First-principles data

Calculations on Cu_Fe in FeScSi (P4/nmm) (on 1 of 8 sublattice sites) with r2SCAN yield a substitution energy of 0.0 eV.
Calculations on Zr_Hf (site 2 of 2) in GaHf₄N₂Sn (P6̄m2) (on 1 of 16 sublattice sites) with HSE06 yield a substitution energy of -0.2 eV.
With PET-MAD-S 1.6+D3(BJ) (machine-learned potential), we obtain for Si_P in ordered InP₀.₂₅As₀.₇₅ (Pm) (on 1 of 4 sublattice sites) a substitution energy of 1.6 eV.
With r2SCAN, we obtain for Fe_Cu in Au₄Ba₃Cu₂ (C2/m) (on 1 of 6 sublattice sites) a substitution energy of 1.3 eV.
With HSE06, we obtain for Ga substituting for Al (next to 3 Al, 2 Ni and 3 Pt) in PtNi3Cu2Al4 (P3m1) (1 in 16) (remark: doubtful: it includes the strain energy of another functional's geometry) a substitution energy of 0.4 eV.
Calculations on Zn_Ge in Ge₂N₂O (Cm) (on 1 of 12 sublattice sites) with r²SCAN+D3(BJ)-ATM (remark: doubtful: it includes the strain energy of another functional's geometry) yield a substitution energy of 4.2 eV.
Calculations on Ga_Zn (next to 3 In and 6 La) in InLaZn (P31m) (on 1 of 9 sublattice sites) with HSE06 yield a substitution energy of -0.6 eV.
Calculations on Ca substituting for Ba (site 2 of 2) in Ba3ScNb2O9 (P-3m1) (1 in 6) with PET-OMat-S (machine-learned potential) yield a substitution energy of 0.5 eV.
With PBEsol+D3, we obtain for As_O in AlBBaF₂O₃ (P6̄2c) (on 1 of 18 sublattice sites) (remark: doubtful: it includes the strain energy of another functional's geometry) a substitution energy of 8.8 eV.
With MACE-MPA-0 (machine-learned potential), we obtain for Pd_Nb in CrB-type BNb (Cmcm) (on 1 of 14 sublattice sites) a substitution energy of 2.4 eV.
Calculations on Be_Si in chalcopyrite As₂SiZn (I4̄2d) (on 1 of 8 sublattice sites) with r2SCAN yield a substitution energy of 1.1 eV.
With PBEsol, we obtain for Pb_Ga in Ga₂Hf₂Ti (P4/mbm) (on 1 of 12 sublattice sites) a substitution energy of 1.3 eV.
With r2SCAN, we obtain for Ti_V (site 2 of 2) in ordered VW₀.₅Mo₀.₅Si₄ (P2/m) (on 1 of 4 sublattice sites) a substitution energy of 0.2 eV.
Calculations on Al_Ge in GePdZr (Pnma) (on 1 of 8 sublattice sites) with PET-OMat-S+D3(BJ) (machine-learned potential) yield a substitution energy of 0.7 eV.
With r²SCAN+D3(BJ), we obtain for Cu substituting for Ti in baddeleyite-type TiO2 (P21/c) (1 in 8) a substitution energy of 10.3 eV.
Calculations on W substituting for Ta (15-fold site) in Ta4Cr3 (Cmmm) (1 in 16) with OFR2 (remark: doubtful: it includes the strain energy of another functional's geometry) yield a substitution energy of 0.4 eV.
Calculations on Ni_Pd in Cu₇Pd (Fm3̄m) (on 1 of 4 sublattice sites) with r2SCAN yield a substitution energy of 0.4 eV.
Calculations on Hf_Mg in wurtz-stannite Cu₂MgS₄Si (on 1 of 4 sublattice sites) with r2SCAN yield a substitution energy of 2.5 eV.
Calculations on P_C in AlCSc₂Zr (P4/mmm) (on 1 of 6 sublattice sites) with PBEsol yield a substitution energy of 0.3 eV.
With r²SCAN+SOC, we obtain for I_Te (site 1 of 2) in Sn₅Te₆ (C2/m) (on 1 of 18 sublattice sites) (remark: doubtful: it includes the strain energy of another functional's geometry) a substitution energy of -0.6 eV.
Calculations on Sb_Mg in AgInMg₂S₄ (I4̄2m) (on 1 of 10 sublattice sites) with r2SCAN yield a substitution energy of 5.2 eV.
With r²SCAN+SOC, we obtain for Na substituting for In (site 2 of 3) in Pt3In2 (P63/mmc) (1 in 16) (remark: doubtful: it includes the strain energy of another functional's geometry) a substitution energy of 1.6 eV.
With r2SCAN, we obtain for Ti_Zr in β-SiZr (Cmcm) (on 1 of 12 sublattice sites) a substitution energy of 0.6 eV.
Calculations on Mo_Ge in A15 GeV₃ (on 1 of 8 sublattice sites) with r2SCAN yield a substitution energy of 1.2 eV.
Calculations on Ga_Zn (site 4 of 6) in ordered Mg₀.₂₅Zn₀.₇₅S₀.₅Se₀.₅ (P3m1) (on 1 of 18 sublattice sites) with AM05 (remark: doubtful: it includes the strain energy of another functional's geometry) yield a substitution energy of 1.3 eV.
With HSE06, we obtain for W substituting for Mo (site 3 of 3) in Mo3Rh5 (Amm2) (1 in 12) a substitution energy of 0.0 eV.
With PBEsol, we obtain for Sb substituting for S in CdHg3STe3 (Amm2) (1 in 4) a substitution energy of 1.0 eV.
Calculations on Al substituting for Si in Cu5Si (Cm) (1 in 6) with r2SCAN yield a substitution energy of -0.6 eV.
Calculations on Se_Cl (site 2 of 2) in CaCl₆Na₂Pb (R3) (on 1 of 18 sublattice sites) with SevenNet-0+D3(BJ) (machine-learned potential) yield a substitution energy of 2.7 eV.
With r²SCAN+rVV10, we obtain for Cd_Tl in Br₆Tl₂Zr (R3̄) (on 1 of 8 sublattice sites) a substitution energy of 1.6 eV.
Calculations on H substituting for O (next to 4 La) in La2Sn2O7 (Fd-3m) (1 in 28) with PBEsol (remark: doubtful) yield a substitution energy of 6.0 eV.
With r²SCAN+D3(BJ)-ATM, we obtain for Te substituting for B in AgBC4N4 (P-43m) (1 in 4) (remark: doubtful: it includes the strain energy of another functional's geometry) a substitution energy of 5.9 eV.